Simulation summary

Q: What does ωB97M-V/SMD//B3LYP-D4 give for Ge–Sn bond cleavage in GeH3-SnH3 (a cluster model of GeSn) by HF2⁻ in aqueous solution (explicit solvation by 3 extra waters, 1 molar etchant, direct channel, not via an adduct) (remark: this method missed its lab check; the change with temperature is unreliable)?
A: The Δ‡G at 80 °C (greatest increase from the reactants or any preceding local minimum) is 132.3 kJ/mol and the log10 of the pseudo-first-order Eyring rate constant per bond in s⁻¹ at 80 °C and 1 mol/L etchant is -6.7.

Q: What does LAK ΔSCF on r²SCAN geometries give for an O atom (bonded to 1 Hf at 2.10 Å and 2 Zr at 2.12 to 2.17 Å; 3.9 Å into the orthorhombic Hf0.5Zr0.5O2 from the electrode's outer plane that the polarization points away from) in a stack of orthorhombic Hf0.5Zr0.5O2 between W(001) electrodes (remark: atoms' shifts narrowly missed their lab check; one small model of the interface; the shift's zero is unsure by a few tenths of an eV)?
A: The O 1s binding energy shift with respect to the average peak position in orthorhombic Hf0.5Zr0.5O2 at 3–5.5 Å from the metal is -0.52 eV.

Q: What does DFT (PBEsol) give for polar orthorhombic (Pca21) Hf0.5Zr0.5O2 with Ge on 3.12% of the cation sites (stress-free, one quasi-random Zr16Hf15GeO64 cell, uniform polarization reversal with oxygen crossing the cation planes, through Pbcm) (remark: the same calculation in r2SCAN+rVV10 missed its lab check; real films switch at far lower fields)?
A: The Ec (intrinsic, max. path slope, forward) is 15.6 MV/cm and the backward intrinsic coercive field (maximum-slope estimate from the switching path) is 15.7 MV/cm.

Task: estimate the ωB97X-D3(BJ) result for gaseous Cu(PH3)⁻ (singlet, in loosely held pieces, anion of: (phosphine)copper).
Answer: zero point energy (ZPE) 0.671 eV, lowest harmonic wavenumber ν̃_min 46 1/cm and highest harmonic vibrational frequency 2442 1/cm